First-principles data

crystal & case & functional & remark & result \\
\hline
polar Pca2₁ phase of Hf$_{0.5}$Zr$_{0.5}$O$_{2}$ with 12.5 cat.% Ga and 12.5 cat.% Nb & mechanically free, single Hf$_{12}$Zr$_{12}$Ga$_{4}$Nb$_{4}$O$_{64}$ SQS, monodomain, long axis as 1, polarization as 3, sign of P taken from the fluorite reference & DFT (r2SCAN) & not checked against measurements; the polar phase is strongly distorted; uncertain, as one strain is very soft & piezoelectric coefficient d$_{31}$ -26.6 pm/V; piezoelectric coefficient d$_{32}$ -4.0 pm/V; piezoelectric coefficient d$_{15}$ -20.4 pm/V; piezoelectric coefficient d$_{24}$ 8.3 pm/V \\
Pca2_1 ZrO$_{2}$:(Y,Ge) with 6.25% Y and 3.12% Ge on the cation sublattice and 1.56% charge-compensating V_O on the O sublattice & mechanically free, single Zr$_{29}$Y$_{2}$GeO$_{63}$ SQS, monodomain, long axis as 1, polarization as 3, sign of P taken from the fluorite reference & r²SCAN+rVV10 & not checked against measurements & piezoelectric coefficient d$_{31}$ -0.7 pm/V; piezoelectric coefficient d$_{32}$ -3.4 pm/V; piezoelectric coefficient d$_{15}$ 1.0 pm/V; piezoelectric coefficient d$_{24}$ 12.2 pm/V \\
polar Pca2₁ Hf$_{0.5}$Zr$_{0.5}$O$_{2}$ containing Sc on 18.8% of cation sites together with compensating O-site vacancies on 4.69% of O sites & mechanically free, single Hf$_{13}$Zr$_{13}$Sc$_{6}$O$_{61}$ SQS, monodomain, long axis as 1, polarization as 3, sign of P taken from the fluorite reference & hybrid DFT (HSE06) & not checked against measurements; the polar phase is strongly distorted; a more distorted form of the stress-free polar phase is lower; uncertain, as one strain is very soft & piezoelectric coefficient d$_{31}$ 23.6 pm/V; piezoelectric coefficient d$_{32}$ -9.1 pm/V; piezoelectric coefficient d$_{15}$ 27.1 pm/V; piezoelectric coefficient d$_{24}$ 33.3 pm/V \\
Pca2_1 ZrO$_{2}$:(Y,Ge) with 12.5% Y and 6.25% Ge on the cation sublattice and 3.12% charge-compensating V_O on the O sublattice & mechanically free, single Zr$_{26}$Y$_{4}$Ge$_{2}$O$_{62}$ SQS, monodomain, long axis as 1, polarization as 3, sign of P taken from the fluorite reference & hybrid DFT (HSE06) & not checked against measurements; the polar phase is strongly distorted & piezoelectric coefficient d$_{31}$ 1.3 pm/V; piezoelectric coefficient d$_{32}$ -2.0 pm/V; piezoelectric coefficient d$_{15}$ 1.8 pm/V; piezoelectric coefficient d$_{24}$ 14.6 pm/V \\
Pca2_1 Hf$_{0.5}$Zr$_{0.5}$O$_{2}$:(Y,Ge) with 12.5% Y and 6.25% Ge on the cation sublattice and 3.12% charge-compensating V_O on the O sublattice & mechanically free, single Hf$_{13}$Zr$_{13}$Y$_{4}$Ge$_{2}$O$_{62}$ SQS, monodomain, long axis as 1, polarization as 3, sign of P taken from the fluorite reference & DFT (r2SCAN) & not checked against measurements & piezoelectric coefficient d$_{31}$ -2.1 pm/V; piezoelectric coefficient d$_{32}$ -1.4 pm/V; piezoelectric coefficient d$_{15}$ 0.2 pm/V; piezoelectric coefficient d$_{24}$ 11.4 pm/V \\
polar Pca2₁ Hf$_{0.5}$Zr$_{0.5}$O$_{2}$ containing Dy on 12.5% of cation sites together with compensating O-site vacancies on 3.12% of O sites & mechanically free, single Hf$_{14}$Zr$_{14}$Dy$_{4}$O$_{62}$ SQS, monodomain, long axis as 1, polarization as 3, sign of P taken from the fluorite reference & hybrid DFT (HSE06) & not checked against measurements & piezoelectric coefficient d$_{31}$ 1.1 pm/V; piezoelectric coefficient d$_{32}$ -2.9 pm/V; piezoelectric coefficient d$_{15}$ 3.0 pm/V; piezoelectric coefficient d$_{24}$ 8.7 pm/V \\
polar Pca2₁ Hf$_{0.5}$Zr$_{0.5}$O$_{2}$ containing Y on 12.5% of cation sites together with compensating O-site vacancies on 3.12% of O sites & mechanically free, single Hf$_{14}$Zr$_{14}$Y$_{4}$O$_{62}$ SQS, monodomain, long axis as 1, polarization as 3, sign of P taken from the fluorite reference & DFT (LDA) & not checked against measurements & piezoelectric coefficient d$_{31}$ 4.7 pm/V; piezoelectric coefficient d$_{32}$ -3.9 pm/V; piezoelectric coefficient d$_{15}$ 5.2 pm/V; piezoelectric coefficient d$_{24}$ 14.8 pm/V \\
polar Pca2₁ Hf$_{0.5}$Zr$_{0.5}$O$_{2}$ containing La on 12.5% of cation sites together with compensating O-site vacancies on 3.12% of O sites & mechanically free, single Hf$_{14}$Zr$_{14}$La$_{4}$O$_{62}$ SQS, monodomain, long axis as 1, polarization as 3, sign of P taken from the fluorite reference & hybrid DFT (HSE06) & not checked against measurements; the polar phase is strongly distorted & piezoelectric coefficient d$_{31}$ -4.2 pm/V; piezoelectric coefficient d$_{32}$ -3.2 pm/V; piezoelectric coefficient d$_{15}$ -1.8 pm/V; piezoelectric coefficient d$_{24}$ 6.4 pm/V \\
wurtzite AlN with Sc on 41.7% of the cation sites & stress-free, one quasi-random Al28Sc20N48 cell, single domain & r²SCAN+rVV10 & uncertain, as one strain is very soft & piezoelectric coefficient d$_{31}$ -14.4 pm/V; piezoelectric coefficient d$_{15}$ -2.0 pm/V \\
Pca2_1 Hf$_{0.5}$Zr$_{0.5}$O$_{2}$:(La,Si) with 12.5% La and 6.25% Si on the cation sublattice and 3.12% charge-compensating V_O on the O sublattice & mechanically free, single Hf$_{13}$Zr$_{13}$La$_{4}$Si$_{2}$O$_{62}$ SQS, monodomain, long axis as 1, polarization as 3, sign of P taken from the fluorite reference & hybrid DFT (HSE06) & not checked against measurements; the polar phase is strongly distorted & piezoelectric coefficient d$_{31}$ -4.5 pm/V; piezoelectric coefficient d$_{32}$ -2.5 pm/V; piezoelectric coefficient d$_{15}$ -3.6 pm/V; piezoelectric coefficient d$_{24}$ 8.6 pm/V \\
polar Pca2₁ Hf$_{0.5}$Zr$_{0.5}$O$_{2}$ containing Dy on 18.8% of cation sites together with compensating O-site vacancies on 4.69% of O sites & mechanically free, single Hf$_{13}$Zr$_{13}$Dy$_{6}$O$_{61}$ SQS, monodomain, long axis as 1, polarization as 3, sign of P taken from the fluorite reference & DFT-PBEsol & not checked against measurements; the polar phase is strongly distorted; a more distorted form of the stress-free polar phase is lower; uncertain, as one strain is very soft & piezoelectric coefficient d$_{31}$ 3.5 pm/V; piezoelectric coefficient d$_{32}$ -1.7 pm/V; piezoelectric coefficient d$_{15}$ 3.5 pm/V; piezoelectric coefficient d$_{24}$ 6.3 pm/V \\
polar Pca2₁ phase of HfO$_{2}$ with 12.5 cat.% Ga and 12.5 cat.% Ta & mechanically free, single Hf$_{24}$Ga$_{4}$Ta$_{4}$O$_{64}$ SQS, monodomain, long axis as 1, polarization as 3, sign of P taken from the fluorite reference & DFT (LDA) & not checked against measurements; uncertain, as one strain is very soft & piezoelectric coefficient d$_{31}$ -6.2 pm/V; piezoelectric coefficient d$_{32}$ -1.8 pm/V; piezoelectric coefficient d$_{15}$ -4.8 pm/V; piezoelectric coefficient d$_{24}$ 10.7 pm/V \\